Simulation summary

Crystal & Case & Theory & Remark & Mean distance from C to 3 Si neighbours (for the defect's C, 64-site cell, one k-point) [Å] \\
\hline
Si & C–Sn complex (C$_{i}$–Sn$_{Si}$), charge state -1, Cs symmetry & PBEsol at r²SCAN's lattice & the defect has a further local mode, which wasn't calculated & 1.785 \\